{"compound": "amorphous HfO2 with 6.7 OH/nm²", "system": "reaction [C2H2N3]* + HfCp(NMe2)3 → NMe2* + [C2H2N3]Hf(C5H5)(NMe2)2* (HfCp(NMe2)3 = (cyclopentadienyl)tris(dimethylamido)hafnium) at a full inhibitor layer of 1,2,4-triazole (bound by triazole + OH* → C2H2N3* + H2O; 4.2 per nm²), less one molecule per cell,, 1.19 nm² periodic slab, gas held at 10 Pa", "method": "transition-state theory on r²SCAN+rVV10", "remark": "not checked against measurements; an unconfirmed saddle; one patch of a glass that a learned potential made; the product can fall back, so it assumes a further step that takes 1 s; with estimated vibrations", "log10(net TOF / s⁻¹) at 150 °C, without competing reactions": -12.7, "log10(net TOF / s⁻¹) at 250 °C, without competing reactions": -12.7, "log10(net TOF / s⁻¹) at 350 °C, without competing reactions": -13.7}